When monoclinic Al₇Co (110) (P2/m, #10) (thickness t = 9.6 Å) is calculated with DFT-PBEsol, the electron work function is 4.2 eV.
When the (100) surface of In2Ga3N2As3 (Imm2) (7.8 Å film) is calculated with DFT (LDA) (remark: doubtful: it includes the strain energy of another functional's geometry), the surface energy per unit area is 0.7 J/m².